Computed values

Bi2InS6Sb, nanosheet by r²SCAN (remark: doubtful) → electron affinity χ 4.72 eV
C15 TaV2, -1% uniaxial strain parallel to [001] by r²SCAN → lowest optical-branch frequency at the BZ center (negative for an imaginary mode) 134.6 cm-1
Ag2Y (Fd-3m) by r²SCAN → K_0 81 GPa
Cl6Cs2GaLi (P4/mmm, tetragonal) by SevenNet-l3i5 (machine-learned potential) (remark: without LO-TO splitting) → highest optical phonon frequency at Γ 367 cm-1
O4SnTe (Cmmm, orthorhombic) by TPSS → conduction-band effective mass 0.43 m₀
TiTaSi2 (Pm), at 2.5 GPa by r²SCAN → longest Si–neighbour distance in the first coordination sphere 2.937 Å, volumetric change -1.610 %
Zn4GeSiO8 (I-4) by GGA-PBEsol → VRH shear modulus G 40.11 GPa, Young's modulus E in the Hill approximation 109.1 GPa, c11 160.4 GPa, c12 116.1 GPa, c13 113.2 GPa
AsCd2Li2N (R3m, rhombohedral), at 10 gigapascals by GGA-PBEsol → mean atomic volume 14.5 A^3/atom
Ba2BiO6V (I4/m, tetragonal) by GGA-PBE → harmonic mean of the directional hole effective masses 0.346 m₀
CoNiW2 (Pmmm, orthorhombic) by GGA-PBE → density of states within about 0.2 eV of the Fermi energy 0.735 states/eV per atom, average Fermi velocity 3.746 10⁵ m/s
ordered Mg0.5Zn0.5O (R-3m, rhombohedral) by PET-MAD-S 1.6 (machine-learned potential) → mean atomic volume 9.5 A^3/atom
Hf6N7Zr (C2/m, monoclinic), +1.6% isotropic strain within the (001) plane by r²SCAN → unit cell dimension a 10.79 Å, lattice parameter b 3.241 Å, cell length c 9.518 Å, mass per unit volume 12.65 g/cc, average distance from each atom to its closest neighbor 2.246 Å, shortest Hf–neighbor distance in the first coordination shell 2.220 Å
TaNbC2 (P3m1) by WC → density of states within about 0.4 eV of the Fermi energy 0.331 states/eV per atom
CsNaPb2I6 (P4/mmm) by PET-OMAD-S (machine-learned potential) → mean atomic volume 48.2 A^3/atom
VTiCN (R3m), +2.4% uniaxial strain along [0001] by GFN1-xTB (tight binding) → E_strained − E_unstrained 3.892 meV/atom, uniaxial stress (tension positive) 6.309 GPa
BiInNiZn (P3m1, trigonal) by GGA-PBE → theoretical E_gap 0.00 eV